Calculated properties

Task: estimate the RPBE + transition-state theory with r2SCAN vibrations result for AuAl (space group P21/m) (0.2 at.% excess Al, cell with β = 92°) (remark: the same calculation in r2SCAN missed its lab check on diffusion in compounds; a lower path may exist).
Answer: Arrhenius activation energy at 300 °C of the net-transport (not tracer) diffusivity of whole formula units (across (001)) 1.71 eV, log10 of the net-transport (not tracer) diffusivity of whole formula units in cm²/s at 100 °C (across (001)) -22.0, log10 of the net-transport (not tracer) diffusivity of whole formula units in cm²/s at 300 °C (across (001)) -15.0 and log10 of the net-transport (not tracer) diffusivity of whole formula units in cm²/s at 400 °C (across (001)) -12.8

Task: estimate the PBEsol + transition-state theory with r2SCAN vibrations result for orthorhombic NiSi (space group Pnma) (Ni excess of 0.2 at.%) (remark: the same calculation in r2SCAN missed its lab check on diffusion in compounds; a lower path may exist).
Answer: activation energy for net-transport (non-tracer) diffusion of whole formula units along the a axis at 300 °C 2.47 eV, log10 Da of whole formula units (Da in cm²/s, net transport along a, not tracer) at 100 °C -35.0, log10 Da of whole formula units (Da in cm²/s, net transport along a, not tracer) at 300 °C -23.3 and log10 Da of whole formula units (Da in cm²/s, net transport along a, not tracer) at 400 °C -20.1

Task: estimate the PBEsol + transition-state theory with r2SCAN vibrations result for Cu3Al (space group Pmmn) (0.2 at.% excess Al, with the a axis shorter than b) (remark: the same calculation in r2SCAN missed its lab check on diffusion in compounds; leaves out a mechanism that could be faster; a lower path may exist).
Answer: activation energy for net-transport (non-tracer) diffusion of whole formula units along the c axis at 300 °C 1.83 eV, log10 Dc of whole formula units (Dc in cm²/s, net transport along c, not tracer) at 100 °C -28.4, log10 Dc of whole formula units (Dc in cm²/s, net transport along c, not tracer) at 300 °C -19.8 and log10 Dc of whole formula units (Dc in cm²/s, net transport along c, not tracer) at 400 °C -17.4

Task: estimate the r2SCAN + transition-state theory with r2SCAN vibrations result for hexagonal Al₃Y (space group P6₃/mmc) (stoichiometric composition) (remark: this method missed its lab check on diffusion in compounds; a lower path may exist).
Answer: activation energy for net-transport (non-tracer) diffusion of whole formula units in the basal plane at 300 °C 5.52 eV, common logarithm of the basal-plane net-transport diffusivity (not the tracer value) of whole formula units in cm²/s at 100 °C -71.6, common logarithm of the basal-plane net-transport diffusivity (not the tracer value) of whole formula units in cm²/s at 300 °C -45.6, common logarithm of the basal-plane net-transport diffusivity (not the tracer value) of whole formula units in cm²/s at 400 °C -38.4, in-plane (basal) D0 of the net-transport diffusivity of complete formula units, not tracer 700 cm²/s and diffusional activation volume, net transport of stoichiometric formula units rather than tracer, in-plane (basal) 1.61 atomic volumes

Q: What does r2SCAN + transition-state theory with r2SCAN vibrations give for orthorhombic ScSi (space group Cmcm) (stoichiometric composition) (remark: this method missed its lab check on diffusion in compounds; a lower path may exist)?
A: The activation energy for net-transport (non-tracer) diffusion of whole formula units along the c axis at 300 °C is 4.36 eV, the log10 Dc of whole formula units (Dc in cm²/s, net transport along c, not tracer) at 100 °C is -59.0, the log10 Dc of whole formula units (Dc in cm²/s, net transport along c, not tracer) at 300 °C is -38.4, the log10 Dc of whole formula units (Dc in cm²/s, net transport along c, not tracer) at 400 °C is -32.7, the D0 for net transport of whole formula units (not tracer), ∥ c is 0.9 cm²/s and the ΔV* of the net-transport diffusivity of whole formula units (not tracer), along c is 1.23 atomic volumes.

Q: What does RPBE + transition-state theory with r2SCAN vibrations give for CuAl2 (space group I4/mcm) (0.2 at.% excess Al) (remark: the same calculation in r2SCAN missed its lab check on diffusion in compounds; a lower path may exist)?
A: The activation energy for net-transport (non-tracer) diffusion of whole formula units along the c axis at 300 °C is 1.08 eV, the log10 Dc of whole formula units (Dc in cm²/s, net transport along c, not tracer) at 100 °C is -19.3, the log10 Dc of whole formula units (Dc in cm²/s, net transport along c, not tracer) at 300 °C is -14.2 and the log10 Dc of whole formula units (Dc in cm²/s, net transport along c, not tracer) at 400 °C is -12.8.

Q: What does r2SCAN + transition-state theory with r2SCAN vibrations give for W5Si3 (space group I4/mcm) (0.2 at.% excess Si) (remark: this method missed its lab check on diffusion in compounds; leaves out a mechanism that could be faster; a lower path may exist)?
A: The activation energy for net-transport (non-tracer) diffusion of whole formula units in the basal plane at 300 °C is 4.86 eV, the common logarithm of the basal-plane net-transport diffusivity (not the tracer value) of whole formula units in cm²/s at 100 °C is -67.8, the common logarithm of the basal-plane net-transport diffusivity (not the tracer value) of whole formula units in cm²/s at 300 °C is -44.8, the common logarithm of the basal-plane net-transport diffusivity (not the tracer value) of whole formula units in cm²/s at 400 °C is -38.5, the in-plane (basal) D0 of the net-transport diffusivity of complete formula units, not tracer is 0.008 cm²/s and the diffusional activation volume, net transport of stoichiometric formula units rather than tracer, in-plane (basal) is -0.70 atomic volumes.